According to r²SCAN on HSE06 geometries, N on O's site next to a vacancy of Al in θ-Al2O3 (C2/m) (charge -1, spin 1/2, on the Al site with 4 O at a mean 1.77 Å and the O site with 3 Al at a mean 1.79 Å, about C1 symmetry, nucleus: Al with 5 O at 1.79 to 2.06 Å, part of the defect, 4.82 Å from the atom with the most spin) (remark: this charge is never the stable one; the isotropic part lacks core polarization) has an isotropic ²⁷Al hyperfine coupling a of 0.04 MHz and an axial ²⁷Al hyperfine coupling b (A∥ = a + 2b) of 0.15 MHz.

At the PBEsol on HSE06 geometries level, Ru on Al's site in wurtzite AlN (P63mc) (charge +2, spin 1/2, about Cs symmetry, nucleus: Al with 4 N at 1.85 to 2.01 Å, 3.03 Å from the atom with the most spin) (remark: the isotropic part lacks core polarization) shows an isotropic ²⁷Al hyperfine coupling a of 21.7 MHz and an axial ²⁷Al hyperfine coupling b (A∥ = a + 2b) of 3.43 MHz.